Computed values

We ran r2SCAN+rVV10 on bcc Na(100) grown on tetragonal Fe$_2$B(101) and found that its work per unit area to separate the interface into two free surfaces is 1.25 J/m², its shortest nearest-neighbor distance across the interface is 2.65 Å and its work function of Na minus that of Fe$_2$B is -1.58 eV.